Computed values

formula & symmetry & case & functional & result \\
\hline
SnGe2Si3N8 & C2/m & +2.4% uniaxial strain along [100] & DFT-LDA & strain energy per atom 7.621 meV atom⁻¹; stress along the uniaxial loading direction (positive for tension) 10.42 GPa \\
TiSiO$_{4}$ & F$\bar{4}$3m & +3.6% [110]/[001] shear strain & rigid-ion Morse (force field) & strain energy per atom 4.279 meV atom⁻¹; shear stress 1.902 GPa \\